Computed values

compound & system & functional & remark & energy of the +1/0 transition level relative to the valence-band edge of In$_{0.5}$Ga$_{0.5}$As [eV] & energy of the 0/-1 transition level relative to the valence-band edge of In$_{0.5}$Ga$_{0.5}$As [eV] & energy of the 0/-2 transition level relative to the valence-band edge of In$_{0.5}$Ga$_{0.5}$As [eV] & energy of the -1/-2 transition level relative to the valence-band edge of In$_{0.5}$Ga$_{0.5}$As [eV] \\
\hline
gallium on the arsenic site near the Al$_{2}$O$_{3}$/In$_{0.5}$Ga$_{0.5}$As(110) interface & at 3.1 Å into In$_{0.5}$Ga$_{0.5}$As off interface 1, the In$_{0.5}$Ga$_{0.5}$As (110) upper face bordering Al$_{2}$O$_{3}$, with bonds to 2 Ga and 2 In & HISS & one site in one model; one charge is only metastable; the same calculation in HSE06 missed its lab check & -0.01 & 0.89 & 0.90 & 0.90 \\